Compound; Symmetry; Functional; Magnetic moment [μB per atom]
Cs2URe3O12; R-3m; r²SCAN+U; 0.15
SrIn2NpF8; Pmmm, orthorhombic; r2SCAN; 0.25